Simulation summary

interstitial H atom close to the interface of amorphous HfO₂ with single-layer WS₂, interface 2, 0.4 Å deep in monolayer WS₂, binds 1 O when in charge state +1 and 1 Hf when in charge state -1 by HISS (remark: one site in one model; one charge is only metastable; the same calculation in HSE06 missed its lab check) -> Et − EV (+1/0, ML WS₂) 4.42 eV, Et − EV (+1/-1, ML WS₂) 2.90 eV